[r²SCAN] amorphous gallium zinc oxide with an atomic Ga:Zn ratio of 1:1, nearest metal to an H on metal at an O vacancy holding two H (charge +2) (remark: such values missed their lab check; a learned potential made the glass; some sites include a lasting rearrangement of the glass): gallium-71 quadrupolar coupling magnitude C_Q averaged across 7 sites where the atom is gallium = 16.5 MHz, minimum absolute ⁷¹Ga quadrupolar coupling constant C_Q among 7 sites where that atom is Ga = 10.2 MHz, highest gallium-71 quadrupolar coupling magnitude C_Q across 7 sites where the atom is gallium = 26.2 MHz, 1σ variability of the ⁷¹Ga QCC magnitude (C_Q) among 7 Ga sites = 5.5 MHz
[HSE06 on r²SCAN geometries] amorphous indium gallium oxide with an atomic In:Ga ratio of 2:1, nearest metal to an H on metal at an O vacancy holding one H (charge -1; with two electrons trapped on metals) (remark: such values missed their lab check; a learned potential made the glass; most sites may ionize in a larger cell; some sites aren't minima in HSE06; some sites include a lasting rearrangement of the glass; most sites are probably less stable than at charge +1): gallium-71 quadrupolar coupling magnitude C_Q averaged across 15 sites where the atom is gallium = 16.1 MHz, minimum absolute ⁷¹Ga quadrupolar coupling constant C_Q among 15 sites where that atom is Ga = 8.0 MHz, highest gallium-71 quadrupolar coupling magnitude C_Q across 15 sites where the atom is gallium = 35.5 MHz, 1σ variability of the ⁷¹Ga QCC magnitude (C_Q) among 15 Ga sites = 9.2 MHz, average absolute C_Q of ⁷¹Ga, 5 sites with 3 O and 1 H neighbours = 18.2 MHz, average absolute C_Q of ⁷¹Ga, 8 sites with 4 O and 1 H neighbours = 16.6 MHz
[r²SCAN] amorphous In-Ga oxide (In:Ga = 3:1), nearest metal to an H on metal at interstitial H (charge -1) (remark: such values missed their lab check; a learned potential made the glass; some sites include a lasting rearrangement of the glass; most sites probably have a lower form): gallium-71 quadrupolar coupling magnitude C_Q averaged across 8 sites where the atom is gallium = 19.9 MHz, minimum absolute ⁷¹Ga quadrupolar coupling constant C_Q among 8 sites where that atom is Ga = 10.5 MHz, highest gallium-71 quadrupolar coupling magnitude C_Q across 8 sites where the atom is gallium = 29.9 MHz, 1σ variability of the ⁷¹Ga QCC magnitude (C_Q) among 8 Ga sites = 6.4 MHz, average absolute C_Q of ⁷¹Ga, 4 sites with 3 O and 1 H neighbours = 22.8 MHz, average absolute C_Q of ⁷¹Ga, 4 sites with 4 O and 1 H neighbours = 17.0 MHz